Computed values

compound	space group	theory	result
NbV7S14	P-3	r2SCAN	shear modulus 38 GPa; Young's modulus 94 GPa
SbAs2I9	P3	r2SCAN+rVV10	bulk modulus 8 GPa